Computed values

With LDA, we obtain for InZn$_2$Au$_8$ (space group #12) a DOS near E$_F$ (about ±0.4 eV) of 0.279 states/eV per atom.
With HSE06, we obtain for Al$_5$InP$_2$As$_4$ (space group #156) (under 0.5 GPa) a cell volume per atom of 22.7 Å³ per atom.
Calculations on Sn$_2$ZnCdCs$_4$ (space group #12) with r2SCAN yield a m$_e$* of 0.62 m₀.
Calculations on C$_6$H$_{12}$Cl$_2$HgN$_4$S$_3$ (space group #2) with r²SCAN+rVV10 yield a cell volume per atom of 11.8 Å³ per atom.
Calculations on Bi$_3$SnGaZn (space group #44) (+4.5% shear, axes [001] and [100]) with SevenNet-l3i5 (machine-learned potential) yield an E(ε) − E(0) of 1.269 meV atom⁻¹ and a tangential stress of 0.279 GPa.
With PBEsol, we obtain for SnAg$_3$Pt$_4$ (space group #139) ((110) plane strained biaxially by -1.2%) a reflectivity R(λ = 589 nm) of 57.64 %, a 589 nm refractive index of 2.664, an imaginary refractive index (589 nm) of 3.425, a 193 nm refractive index of 1.614 and an imaginary refractive index (193 nm) of 1.676.
Calculations on K2SiBr6 (space group I4/m) with PBEsol yield a lowest optical phonon frequency at Γ (imaginary shown as negative) of 22.95 1/cm, a mean electronic dielectric constant ε$_∞$ of 3.537, a reflectivity R(λ = 589 nm) of 14.06 %, a 589 nm refractive index of 2.199, an imaginary refractive index (589 nm) of 0.040 and a 193 nm refractive index of 3.001.
Calculations on Mg$_2$PbSe$_3$ (space group #11) with PET-OMat-S (machine-learned potential) yield a lowest optical phonon frequency at Γ (imaginary shown as negative) of 44.60 1/cm.
With HSE06, we obtain for ZnNiY$_2$ (space group #11) (remark: doubtful: it includes the strain energy of another functional's geometry) a formation energy from the elements of -0.37 eV atom⁻¹.
Calculations on AuAg2 (space group Immm) with MS-PBEl yield a formation energy from the elements of -0.06 eV atom⁻¹.
With r²SCAN+rVV10, we obtain for hafnium metal (space group #166) a DOS near E$_F$ (about ±0.2 eV) of 0.911 states/eV per atom and an average v$_F$ of 3.965 10⁵ m/s.
Calculations on Cu5Co3Ni6 (space group Cm) with PBEsol yield a volumetric mass density of 9.374 g/cm³, a mean NN distance of 2.429 Å, an a-axis length of 20.58 Å, a b of 2.465 Å, a unit cell dimension c of 5.936 Å and a cell angle beta (conventional cell) of 95.01 deg.
Calculations on TiCa$_2$O$_4$ (space group #91) with r2SCAN yield a formation energy from the elements of -3.36 eV atom⁻¹.
With MACE-MPA-0 (machine-learned potential), we obtain for Al$_3$Ir$_4$Fe (space group #123) a lowest optical phonon frequency at Γ (imaginary shown as negative) of 96.59 1/cm.
With HSE06, we obtain for TeSe$_2$ (space group #92) a calculated direct band gap of 1.570 eV and a median photon energy of the optical transitions of 3.118 eV.
With HLE17, we obtain for PbZn$_5$Sc$_2$ (space group #38) (remark: doubtful: the average over energy may be far from the value at the Fermi level itself, and can even change the other way) a DOS near E$_F$ (about ±0.2 eV) of 0.514 states/eV per atom.
With PET-OMat-S (machine-learned potential), we obtain for HfWO4 (space group P4/nmm) (remark: without LO-TO splitting) an ω$_{max}$(Γ) of 659 1/cm.
Calculations on PtGe$_2$O$_4$ (space group #14) with HSE06 yield a calculated band-gap energy of 1.51 eV.
With SOGGA, we obtain for In$_3$PtMn$_2$ (space group #123) (same cell size and shape as Mn$_2$NiIn$_3$) a magnetization M of 0.90 μB/atom.
Calculations on UAsSb (space group #129) with mBEEF yield a calculated band-gap energy of 0.00 eV.
With HSE12, we obtain for V$_2$MgO$_5$ (space group #63) a calculated band-gap energy of 4.30 eV.
Calculations on BiAlPb$_2$O$_6$ (space group #87) with SevenNet-0 (machine-learned potential) yield a formation energy from the elements of -1.44 eV atom⁻¹.
Calculations on ZnPb$_3$Te$_4$ (space group #166) (same cell size and shape as Pb$_3$CdTe$_4$) with r2SCAN yield a mean NN distance of 3.176 Å and a Zn-site bond length averaged over the 6 nearest neighbours of 3.024 Å.
Calculations on SnMg$_2$SiN$_4$ (space group #121) (under 3 GPa) with HSE06 yield a calculated direct band gap of 3.392 eV and a directionally averaged hole effective mass (harmonic mean) of 1.313 m₀.
Calculations on FeCaSb$_2$O$_6$ (space group #146) with OFR2 yield a magnetization M of 0.40 μB/atom.
Calculations on krypton (space group #194) (under 0.5 GPa) with HSE06+D3 yield a volumetric change of -15.53 %.
Calculations on BiSn$_2$Ag$_{12}$As (space group #139) with MACE-MPA-0 (machine-learned potential) (remark: without LO-TO splitting) yield an ω$_{max}$(Γ) of 122 1/cm.
With MACE-MPA-0 (machine-learned potential), we obtain for CrKF$_2$Cl$_2$ (space group #123) (remark: not the ground state; without LO-TO splitting) an ω$_{max}$(Γ) of 439 1/cm.
With r²SCAN+D4, we obtain for bismuthyl fluoride (space group #166) (+4.5% shear, axes [1$\bar{1}$00] and [0001]) an E(ε) − E(0) of 3.310 meV atom⁻¹ and a tangential stress of 1.550 GPa.
With PBEsol, we obtain for CuAgTa (space group #129) a DOS near E$_F$ (about ±0.2 eV) of 0.435 states/eV per atom.
With r²SCAN+D3(BJ), we obtain for W$_4$S$_7$Te (space group #156) a cell volume per atom of 18.8 Å³ per atom.
With r²SCAN+D3(BJ)-ATM, we obtain for Ga$_3$K$_2$ (space group #139) a calculated direct band gap of 0.678 eV.